First-principles data

DFT-PBEsol run on VWN2 (Imm2), +2.4% axial strain in the [001] direction finished: electronic density of states near the Fermi level (within about 0.2 eV) = 0.535 states/eV per atom, average Fermi velocity = 3.743 10⁵ m/s
r2SCAN+D3(BJ) run on TaS2 (P63/mmc), on the lattice of TaSe2 finished: electronic density of states near the Fermi level (within about 0.2 eV) = 0.814 states/eV per atom
AM05 run on CrB-type CaSi, -3% axial strain in the [010] direction finished: electronic density of states near the Fermi level (within about 0.2 eV) = 0.420 states/eV per atom, average Fermi velocity = 3.454 10⁵ m/s
AM05 run on α-Sn (Fd-3m) (remark: doubtful) finished: electronic density of states near the Fermi level (within about 0.2 eV) = 0.062 states/eV per atom
DFT-PBE run on CoPd (R-3m) finished: electronic density of states near the Fermi level (within about 0.2 eV) = 1.178 states/eV per atom, average Fermi velocity = 3.360 10⁵ m/s, spin polarization near E_F = -76.05 %, maximum local spin moment = 1.933 Bohr magnetons [observed: CoPd (phase not stated): ordered moment 2 μB (for Co, neutron diffraction)]
DFT-PBE run on Ge5Si2C (P3m1), +1.5% axial strain in the [11-20] direction (remark: doubtful) finished: electronic density of states near the Fermi level (within about 0.2 eV) = 0.063 states/eV per atom
DFT-PBEsol run on Cu6InBi (Pmm2) finished: electronic density of states near the Fermi level (within about 0.2 eV) = 0.298 states/eV per atom
DFT-PBEsol run on In2B2P3As (Pmm2), (100) plane strained biaxially by +1.5%, remaining dimensions unchanged finished: electronic density of states near the Fermi level (within about 0.2 eV) = 0.121 states/eV per atom, E_strain = 5.562 meV/atom, ⟨σ_∥⟩ (tension positive) = 3.211 GPa